The initial uptake of RuO4 with no inhibitor on clean C54 TiSi2(001) versus amorphous SiO2 with 4.1 OH groups per nm² (precursor at 10 Pa) was studied in transition-state theory on optB88-vdW//r2SCAN+rVV10 (no better than guessing on published processes) (remark: r2SCAN+rVV10 missed its lab check on sticking probabilities; first steps on ideal surfaces, not a film's selectivity; one patch of a glass that a learned potential made; the limits are for a further step that takes 1 s or no time; the slab has a lower form; this approach missed its lab check on selectivity; uptake on TiSi2(001) may be too high), where its log₁₀ of uptake rate on TiSi2(001) over SiO2 (lower limit, 150 °C) equals 10.1, its log₁₀ of uptake rate on TiSi2(001) over SiO2 (lower limit, 250 °C) equals 9.0, its log₁₀ of uptake rate on TiSi2(001) over SiO2 (lower limit, 350 °C) equals 8.2, its upper limit of log10 of the uptake rate on TiSi2(001) over that on SiO2 at 150 °C equals 22.2, its upper limit of log10 of the uptake rate on TiSi2(001) over that on SiO2 at 250 °C equals 21.1 and its upper limit of log10 of the uptake rate on TiSi2(001) over that on SiO2 at 350 °C equals 20.3.